Calculated properties

cubic Co₇ZnN₂ (space group Fm3̄m); r²SCAN; bulk modulus B 224 GPa
tetragonal Sc₄CoPt (space group I422); r²SCAN; crystallographic density Dx 6.05 g/cc; signed distance to the hull of all other phases (positive above) 69 meV per atom; cohesive energy 4.97 eV per atom; electronic DOS g(EF) 0.78 per eV per atom
orthorhombic CuMgO₂ (space group Cmme); r2SCAN with the gap of HSE06, with independent particles; extinction coefficient κ of the film at a wavelength of 248 nm 1.43; refractive index n of the film at 248 nm 0.85
Li2BaTe2 (space group P-3m1); r2SCAN+rVV10; crystallographic density Dx 4.35 g/cc; signed distance to the hull of all other phases (positive above) 18 meV per atom; cohesive energy 3.63 eV per atom
HfNb5C4 (space group C2/m); r²SCAN; shear modulus μ 116 GPa; E-modulus 299 GPa
KHoO2 (space group R-3m), gap: own, wavelength: 589, thickness: 500; r²SCAN (remark: 4f levels left out); calculated absorption onset offset E_onset − Eg 0.23 eV; calculated Kane energy EP of the lowest direct interband transition 2.43 eV; refractive index at a wavelength of 589 nm 1.84; birefringence (λ = 589 nm) 0.077
IrTe2 (space group P-3m1); optB86b-vdW; net magnetic moment μ 0.00 μB per atom
orthorhombic KZnScTe₃ (space group Cmcm); HSE06 (remark: with a line 72% as strong at 84 cm⁻¹); HSE06 Raman shift of the most intense line 133 cm^-1
hexagonal CaAs (space group P6̄2m); r2SCAN+rVV10; crystallographic density Dx 3.68 g/cc; signed distance to the hull of all other phases (positive above) -35 meV per atom; cohesive energy 3.94 eV per atom
Th5Rh2 (space group C2/c); PBEsol; resistivity of a square wire of width 8 nm at 300 K 112.3 μΩ·cm
G-phase Nb₆Ni₁₆Si₇; r²SCAN; median-to-maximum ratio of the plasma frequencies along the three principal axes 1; solar absorptance αs (flat surface) 42 %; visible light transmittance of a film 10 nm thick 18.5 %; localised surface plasmon Q factor (−ε1/ε2) for 555 nm light 0.00; reflectance at 555 nm 56 %; polarised reflectance contrast ΔR at 555 nm 0 points
tetragonal Pr₂PdGa₇ (103) surface (space group P4̄m2); r²SCAN; surface energy γ 0.93 J/m²
Ga7AlAs8 (space group F-43m); r2SCAN+rVV10; calculated bandgap 1.14 eV
monoclinic AgPO₄ (space group C2/c); DD-r2SCANH with spin-orbit coupling; calculated bandgap 2.81 eV
monoclinic ordered Ta₀.₃Nb₀.₇ (space group C2/m); r2SCAN, from the Fermi surface; average unscreened plasma frequency 7.16 eV
orthorhombic ordered Sn₀.₇₅Si₀.₂₅O₂ (233) surface (space group Immm); r²SCAN; surface energy γ 1.36 J/m²
tetragonal TiGaAl₂ (space group I4/mmm); anisotropic Eliashberg theory in r2SCAN; anisotropic Eliashberg Tc (r2SCAN, with any spin-orbit correction) 0.0 K
monoclinic Cu₂GaAlSe₂S₂ (space group C2); HSE06; calculated minimum direct band gap 2.19 eV; calculated band gap including spin-orbit coupling 2.17 eV; crystallographic density Dx 4.54 g/cc; signed distance to the hull of all other phases (positive above) 29 meV per atom
monoclinic Ga₂TeSe₂ (space group Cc); HSE06; calculated minimum direct band gap 1.17 eV; calculated band gap including spin-orbit coupling 1.11 eV
RbK2GdV2O8 (space group P-3m1); r2SCAN+U; enthalpy of formation -2.72 eV per atom
triclinic CsS₃ (space group P1̄); r²SCAN; shear modulus μ 7 GPa; E-modulus 17 GPa
orthorhombic YPb₂ (space group Cmcm); the Boltzmann equation for a metal (r2SCAN, scaled by Ziman's formula, with PBEsol's spin-orbit correction); phonon-limited resistivity at 77 K from the Ziman formula (r2SCAN, including any spin-orbit correction) 15.34 μΩ·cm
orthorhombic Mg₇SiN₆ (space group Ibam); r²SCAN; aa component of the lattice thermal conductivity tensor at 300 K (BTE with r2SCAN force constants) 8.95 W/m-K; lattice thermal conductivity along the b axis at 300 K (BTE, r2SCAN) 9.09 W/m-K; phonon thermal conductivity along the c axis at 300 K from r2SCAN Boltzmann transport calculations 7.31 W/m-K; mean free path above which phonons carry half of the heat at 300 K (Boltzmann transport, r²SCAN) 54.8 nm; Tr(κL)/3 of the isotopically pure material at 300 K (BTE, r2SCAN functional) 8.55 W/m-K; four-phonon scattering rate of heat-carrying phonons normalized to their total rate at 300 K (Boltzmann equation, r2SCAN functional) 7.6 %
tetragonal GdNpTe₄ (space group P4mm); time-dependent r2SCAN; position of the main maximum of −Im(1/ε) in TD-DFT 16.5 eV
Sr2Rh12Sn7 (space group P-6); r²SCAN; median-to-maximum ratio of the plasma frequencies along the three principal axes 0.64; solar absorptance αs (flat surface) 40 %; visible light transmittance of a film 10 nm thick 27 %; localised surface plasmon Q factor (−ε1/ε2) for 633 nm light 0.26; reflectance at 633 nm 58 %; polarised reflectance contrast ΔR at 633 nm 0 points
rhombohedral Fe₄GeAs₃ (space group R3); r2SCAN, with independent particles; extinction coefficient κ of the film at a wavelength of 248 nm 2.76; refractive index n of the film at 248 nm 2.01
rhombohedral V₇Co₆ (space group R3̄m); Meep, on r2SCAN; extinction ratio of the wire grid at 193 nm 11.9 dB; wire-grid transmittance T at λ = 193 nm 31 %
ZrGe2O6 (space group P-31m), carriers: electrons; PBEsol, with the gap widened to HSE06's; electronic dielectric constant with a scissor shift to the HSE06 band gap 4.1; static permittivity εs (HSE06-corrected band gap) 23.0
rhombohedral LaAgO₂ (space group R3̄m); r²SCAN; cell volume per atom 19.4 Å³/atom
monoclinic Ho₃Tm₂S₆ (space group C2/m); Meep, on r2SCAN; extinction ratio of the wire grid at 365 nm 3.5 dB; wire-grid transmittance T at λ = 365 nm 87 %
baddeleyite-type HfO₂; r²SCAN; enthalpy of formation -3.84 eV per atom; vs measured: formation enthalpy -1144.7 kJ/mol (monoclinic, 298 K)
monoclinic Na₃Mg₂SbO₆ (space group C2/m); r2SCAN+rVV10; enthalpy of formation -2.30 eV per atom